First-principles data

PtCuGaZn (F-43m, #216) by vdW-DF2 (remark: doubtful: it includes the strain energy of another functional's geometry) → E_form -0.12 eV per atom
Ir3CuAl4 (I4/mmm, #139), 50% unlike-species pairs, I4/mmm ordering by PBEsol → bulk modulus K 214 GPa
KNbS3 (Amm2, #38) by revM06 (remark: doubtful: the step to a band edge, which was taken from another method's bands, may not hold here) → calculated VBM–CBM gap 2.02 eV
MnFeNi4Ga2 (P4/mmm, #123), +3% strain applied along the [001] axis by r2SCAN → volume 11.9 Å³/atom
ordered Zn0.5Mg0.5Se (Pmc21, #26) by HSE06 → cell parameter a 4.114 angstrom, cell length b 7.151 angstrom, lattice parameter c 6.719 angstrom, density 4.161 g/cc, mean distance to the closest neighbouring atom 2.494 angstrom
Cd5OSe4 (I-4m2, #119) by LDA → CBM effective mass 0.04 m_0
L12 titanium trialuminide (Pm-3m, #221), -3% strain applied along the [110] axis by PBEsol → DOS near EF (about ±0.2 eV) 0.585 states/eV per atom, mean Fermi velocity ⟨vF⟩ 5.119 10⁵ m/s, elastic strain energy 9.515 meV per atom, tension-positive uniaxial stress -6.792 GPa
Mo2WSnS8 (Amm2) by HISS → calculated VBM–CBM gap 0.00 eV